Simulation summary

| formula | space group | theory | remark | bulk modulus K [GPa] |
|---|---|---|---|---|
| CdZn3S3Se | Cm | PET-MAD-S 1.6 (machine-learned potential) | - | 67 |
| InScN2 | P3m1 | BLYP | - | 119 |
| CdMnSe2 | No. 160 | PET-OMat-S (machine-learned potential) | not the ground state | 46 |
| CuAu-ordered GaAs0.5Sb0.5 | - | PBE+D3(BJ) | - | 57 |